Computed values

Cd3PbSe4 (cadmium lead selenide) (space group Pm-3m); PET-OMat-S (machine-learned potential) (remark: doubtful: the cell and its end members may not have kept one structure); PbSe–CdSe mixing energy (Fm-3m endmembers as reference) 37.21 meV atom⁻¹
CdPbSe2 (space group C2/m); optB88-vdW (remark: doubtful: it includes the strain energy of another functional's geometry); PbSe–CdSe mixing energy (Fm-3m endmembers as reference) 7.591 meV atom⁻¹